Formula & Space group & Theory & Mean distance from the Br site to its 3 nearest neighbours [Å] \\
\hline
Cd3PBrI2 & Pm & PBEsol & 2.786 \\
VPb2Br6 & C2/m & r²SCAN+rVV10 & 2.941 \\